r2SCAN on HSE06 geometries predicts that Ga-site W (W_Ga) in zinc-blende GaP (charge +1, spin 1, about Td symmetry, nucleus: P with 4 Ga at 2.35 to 2.37 Å, 5.94 Å from the atom with the most spin, mean of 12 alike) (remark: the isotropic part lacks core polarization) has an isotropic hfcc a(³¹P) of 4.75 MHz and a ³¹P anisotropic hyperfine coupling constant b (A∥ = a + 2b) of 0.92 MHz.